Computed values

Crystal  Symmetry  System  Functional  Transverse acoustic velocity v_T in polycrystalline form [km s⁻¹]  θ_D from elastic constants [K]
InGaSb2  P3m1  1 + 1 superlattice  GGA-PBEsol  2.054  215.6